| Formula | Symmetry | Case | Theory | Computed smallest direct gap [eV] |
|---|---|---|---|---|
| CsAuCdSe2 | Cmme | +0.75% biaxial strain in the (001) plane | MS2 | 2.408 |